Calculated properties

DFT (LDA) run on monoclinic Ba2O3Sr [#12], ordered, space group C2/m finished: energy per atom referenced to the Immm atomic arrangement = -0.628 meV/atom
r2SCAN+SOC run on orthorhombic Bi2S4Sb [#74] (remark: doubtful: it includes the strain energy of another functional's geometry) finished: formation enthalpy = -0.19 eV atom⁻¹
PET-OMat-S (machine-learned potential) run on tetragonal HfNW [#129] finished: elastic constant C44 = 115.9 GPa, Poisson's ratio (Hill) = 0.281, polycrystalline P-wave velocity = 5.293 km s⁻¹, polycrystalline transverse sound velocity = 2.919 km s⁻¹, Debye temperature (elastic) = 407.8 K
PET-OMat-S+D3(BJ) (machine-learned potential) run on tetragonal Br2Cl4Rb2Se [#139] finished: elastic constant C44 = 10.33 GPa, Poisson's ratio (Hill) = 0.261, polycrystalline P-wave velocity = 2.694 km s⁻¹, polycrystalline transverse sound velocity = 1.533 km s⁻¹, Debye temperature (elastic) = 163.7 K